Compound & Case & Theory & Remark & Result \\
\hline
loss of one F atom from adsorbed SiHF3 to the Mo(110) surface, leaving SiHF2* and F* & - & optB88-vdW//rev-vdW-DF2 & the same calculation in rev-vdW-DF2 missed its lab check; the path may rise further; it probably has a faster way to split; only an estimate, as no saddle converged & E_TS − E_IS, with the adsorbed reactant as initial state 0.10 eV; TS energy vs. gas-phase reactant -0.19 eV \\
acetylacetone dissociation (Hacac* → acac* + H*) on Ru(0001) & Hacac: acetylacetone (enol), acac: acetylacetonate & r2SCAN+rVV10//rev-vdW-DF2 & the same calculation in rev-vdW-DF2 missed its lab check & E_TS − E_IS, with the adsorbed reactant as initial state 0.67 eV; TS energy vs. gas-phase reactant -1.50 eV \\
the reaction MoCl4* → MoCl3* + Cl* on Si-terminated hexagonal MoSi2(10-11) & - & RPBE//rev-vdW-DF2 & the surface itself rearranges; the barrier may be too low, as DFT didn't follow the whole path & E_TS − E_IS, with the adsorbed reactant as initial state 0.17 eV; TS energy vs. gas-phase reactant -0.61 eV \\
the reaction CCO* → C2* + O* on Rh(111) precovered with 7.9 O per nm² & 1.01 nm² cell & RPBE//rev-vdW-DF2 & the layer rearranges into a higher form than its reference, and a lower one may exist; the search may have missed a lower arrangement of the layer & E_TS − E_IS, with the adsorbed reactant as initial state 4.04 eV; reverse E_a relative to isolated adsorbed products 0.78 eV; ΔΔE_TS (covered − clean, each vs. gas phase) 2.14 eV \\
reaction iPr-amd* → CH3CH(CH2)NC(CH3)NCH(CH3)CH3* + H* on Co(0001) & iPr-amd: N,N'-diisopropylacetamidinate & rev-vdW-DF2 & this method missed its lab check & E_TS − E_IS, with the adsorbed reactant as initial state 0.77 eV \\
reaction IrCp(CO)2* → Ir(cyclo[CCHCHCHCH])(CO)2* + H* on Ir(111) & - & optB88-vdW//rev-vdW-DF2 & the same calculation in rev-vdW-DF2 missed its lab check & E_TS − E_IS, with the adsorbed reactant as initial state 0.80 eV; TS energy vs. gas-phase reactant -2.65 eV \\
decomposition of CH3NCH* into CH3NC* and H* over Si/Ti-terminated TiSi2(131) in the C54 phase (lattice constants ordered a < b < c) & - & r2SCAN+rVV10//rev-vdW-DF2 & the same calculation in rev-vdW-DF2 missed its lab check & E_TS − E_IS, with the adsorbed reactant as initial state 0.85 eV \\